DFT results

compound	symmetry	system	method	remark	r²SCAN adsorption energy of F [eV]
ZrMnGe	Pnma	(210) surface	r²SCAN	-	-2.06
Cu1 O2 Zr4	Cmcm	(001) surface plane, slab: large	r²SCAN	-	-3.298
Nb6IrGa	Pm-3	-	r²SCAN	−2.68 eV and −2.49 eV on other faces	-2.421
Hf2 Sb3 Sc3	P63/mcm	(10-10) surface plane	r²SCAN	-	-2.879
Zr2VRe3	P63/mmc	(10-10) surface, slab: large	r²SCAN	-	-2.52
Al1 Hf1 Ni1	P-62m	(11-21) surface plane	r²SCAN	-	-2.416
Al2 C1 Ta3	P4132	(111) surface plane, slab: large	r²SCAN	-	-2.21
C3 Nb2 Zr1	Immm	-	r²SCAN	-	-1.46
Ti4NbGe3	I4/mcm	-	r²SCAN	−2.75 eV on another face	-2.346
MnCoAl2	I4/mmm	(112) surface	r²SCAN	-	-1.242
B2 Fe1 Mn1	Amm2	(001) surface plane, slab: large	r²SCAN	-	-0.923
ThCu3	Cmcm	(010) surface	r²SCAN	-	-2.846
Li1 N5 Ti4	C2/m	-	r²SCAN	-	-1.726
Nb2W3	I4/mmm	-	r²SCAN	-	-1.949
Hf1 N1 Ti1	P3m1	(0001) surface plane, slab: large	r²SCAN	-	-3.04
Au3 Nb2	I4/mmm	(001) surface plane	r²SCAN	-	0.033
Tc1 Ti3 Zn2	P-3m1	(11-20) surface plane	r²SCAN	-	-2.58
Al1 Fe6 Ga2	C2/m	(010) surface plane	r²SCAN	-	-0.757
B2 RuGa	Pm-3m	(110) surface plane	r²SCAN	-	-0.139
Mg1 N5 Zr4	I4/m	(001) surface plane	r²SCAN	-	-2.388
Ge1 Zr3	P42/n	(110) surface plane	r²SCAN	-	-2.844
Hf2 N3 Sc1	P-3m1	(10-12) surface plane	r²SCAN	-	-2.835
Cu3Ti-type Cu3Sn	-	(001) surface plane	r²SCAN	-	-0.239
Hf1 N2 Zr3	P-3m1	(0001) surface plane, slab: large	r²SCAN	-	-3.004